First-principles data

RuV5Ge2 in No. 115, palladium on the ruthenium site (Pd_Ru), 1 in 4 / vdW-DF-cx (remark: doubtful: it includes the strain energy of another functional's geometry) / substitution energy: 0.85 eV
BiRuSc2 in No. 123, (1 1 0)-oriented surface, 4.6 Å film / DFT (LDA) / calculated band gap: 0.00 eV
orthorhombic LaTiO3 in Pnma, (100) surface, 5.6 Å film / DFT (r2SCAN) / density of states within about 0.2 eV of the Fermi level: 0.496 states/eV per atom
magnesium telluride in No. 166, sheet, 1 layer / r2SCAN+D3(BJ) / electron affinity: 2.79 eV
Cr2PdTe6 in P-31m / rVV10 / elastic constant C13: 29.70 GPa / elastic constant C33: 45.11 GPa / elastic constant C44: 15.74 GPa / largest spin moment on one atom: 2.783 μB / Poisson's ratio (Hill average): 0.327
Ir2Hf2La in No. 139, (1 0 0)-oriented surface, 8.9 Å film / DFT (r2SCAN) / work function: 3.64 eV
CaCu2As2 in Cmme, Zn substituting for Cu (5-fold site), 1 in 12 / DFT (r2SCAN) / lattice constant a: 5.918 Å / lattice constant b: 5.926 Å / lattice constant c: 10.16 Å / mean distance from the doped site to its 5 nearest neighbours: 2.521 Å / change in volume per atom: 1.227 %
Al2B3As3Sb2 in No. 5, tin on the aluminum site (Sn_Al) (site 2 of 2), 1 in 10 / DFT (PBEsol) (remark: doubtful: it relaxed to a cell whose proportions differ from the given one's by over 8%) / substitution energy: 1.55 eV
Al8Mn5 in No. 160 / DFT (LDA) (remark: doubtful) / density of states within about 0.4 eV of the Fermi level: 0.663 states/eV per atom / spin polarisation near the Fermi level: -13.31 % / largest spin moment on one atom: 1.309 μB
Cu4Zr3Ge2 in No. 157 / DFT (r2SCAN) / lattice constant a: 6.410 Å / lattice constant c: 4.004 Å
Cu3Zr in No. 194, (0001)-oriented surface, 4.2 Å film / DFT (r2SCAN) / surface energy: 1.81 J/m2
ZnCaSrN2 in No. 107 / HISS / bulk modulus: 82 GPa
β-silicon nitride, rhodium on the silicon site (Rh_Si), 1 in 18 / DFT (LDA) (remark: doubtful: it includes the strain energy of another functional's geometry) / substitution energy: 7.48 eV
CoMo3V4 in No. 123, tantalum on the molybdenum site (Ta_Mo) (8-fold site), 1 in 12 / PET-OMat-S (machine-learned potential) / substitution energy: 0.31 eV
Al5CuCo2Ru2 in No. 123, (1 1 0)-oriented surface, 8.4 Å film / HISS / work function: 4.88 eV
ScZr4Ru5 in P4/mmm / DFT (r2SCAN) / calculated band gap: 0.00 eV